First-principles data

According to GFN1-xTB (tight binding), fluorite-type CoSi2 (-0.8% biaxial strain in the (110) plane) has an energy difference ΔE with respect to the unstrained lattice of 1.294 meV per atom and an average in-plane normal stress (+ tensile, − compressive) of -1.931 GPa.

According to PBE+D3(BJ), ScBiSe2Te in R3m has a volume per atom of 27 A^3/atom.

According to PBE+D3(BJ), CaSe2 in I4/mmm (+1% uniaxial strain along [001]) has a volume per atom of 25 A^3/atom.

According to DFT-PBE, HfW2TiO8 in Pmmm (-0.8% biaxial strain in the (010) plane) has a theoretical band gap E_g of 0.0 eV.

At the PBE+D3(BJ) level, In2AlP2Sb in P3m1 shows a theoretical band gap E_g of 0.0 eV.

According to DFT-PBE, AlSn in P6_3/mmc has a lowest optical phonon frequency at Γ (imaginary shown as negative) of 86.91 cm⁻¹.

According to PBE+D3(BJ), HgO in P3221 (+0.75% uniaxial strain along [1-100]) (remark: doubtful) has an ε(0) of 12. In the lab, unstrained HgO (Pnma) shows a static permittivity of 9.4 (298 K, yellow form, at 100 kHz).

At the DFT (r2SCAN) level, CrNbCSi in R3m shows an average DOS within approximately ±0.2 eV of the Fermi level of 0.425 states/eV per atom, a Fermi velocity averaged over the Fermi surface of 4.551 10⁵ m/s, a spin polarization near E_F of -14.70 % and a max. atomic spin moment m_s of 2.063 μ_B.

According to DFT-PBE, a sheet of HfTeSe2 (on the lattice of HfTeS2) (remark: doubtful) has an average DOS within approximately ±0.2 eV of the Fermi level of 0.059 states/eV per atom.

According to PET-OMAD-S (machine-learned potential), In2AsSb in P-4m2 has a volume per atom of 31 A^3/atom.

According to PET-OMat-S (machine-learned potential), Al3Sn in I4/mmm (remark: without LO-TO splitting) has a highest optical phonon frequency at Γ of 222 cm⁻¹.

According to DFT-PBEsol, macedonite (PbTiO3) (+1.6% biaxial strain in the (110) plane) has a cell length a of 3.877 Å, a D_calc of 7.740 g cm⁻³, a nearest-neighbor distance averaged over all atoms of 1.991 Å, a shortest center-to-vertex distance in the O coordination polyhedron of 1.753 Å, a distance from O to its farthest first-shell neighbor of 1.980 Å and an out-of-plane strain normal to (110) of -0.798 %. Experiment gives unstrained PbTiO3 (P4mm) a density of 7.9 g/cm³ (single crystal). Experiment gives unstrained PbTiO3 (tetragonal perovskite, P4mm) a = 3.896, c = 4.144 Å (298 K).